tetragonal Rh4Pt5Zn(101) surface (space group P4/mmm, no. 123), slab thickness = 5.4 Å by r2SCAN meta-GGA → work function φ 5.13 eV
pyrite-type rhodium dioxide(111) surface, slab thickness = 8.3 Å by HSE06 hybrid DFT → work function φ 7.09 eV